a-InGaZnO4 (low density, 5.53 g/cc), O atom (bonded to 3 In and 1 Ga; 2.43 Å from the defect) at an O vacancy (charge 0; the missing O was bonded to 3 In and 1 Ga; nearest metals In at 1.5 Å, Ga at 1.8 Å, In at 2.6 Å, In at 2.7 Å and Ga at 3.2 Å) by HSE06 on r2SCAN geometries (remark: such values missed their lab check; a learned potential made the glass; includes a lasting rearrangement of the glass) -> ¹⁷O NMR quadrupolar coupling parameter C_Q 2.44 MHz
VSi2 in P6_222, no. 180, isolated [2-1-10] wire in vacuum, 0.65 nm in diameter,, V4Si8 per period, 12 atoms in total by r²SCAN -> bond deficit of the ideal cut normalised to the bulk bond count (r_cut = 2.99 Å) 37 %, undercoordinated atom fraction (as cut, before relaxation) 92 %
HfZrO4 in Pc, no. 7, complex of a hydrogen interstitial defect and an oxygen interstitial, ordered alloy, lowest-energy configuration for each charge state by HSE06 (remark: not checked against measurements) -> transition level ε(-/+) measured from the VBM 1.99 eV, pressure coefficient of the energy separation from the VBM up to the (+1/-1) level 3 meV/GPa, pressure coefficient of the (+1/-1) transition level relative to the conduction band, as depth below the CBM 8 meV/GPa
the reaction HI* → H* + I* on Al/Ni-terminated NiAl(110) precovered with 10.7 O per nm², 0.94 nm² cell by harmonic transition-state theory on optB88-vdW//rev-vdW-DF2 (remark: the same calculation in rev-vdW-DF2 missed its lab check on clean surfaces' barriers; the surface itself rearranges; an adsorbed state may be short-lived; the saddle is mainly another motion than the bond's breaking) -> log10 of the forward rate constant in s⁻¹ at 200 °C 11.7, log10 of the forward rate constant in s⁻¹ at 300 °C 11.9, log10 of the forward rate constant in s⁻¹ at 400 °C 12.1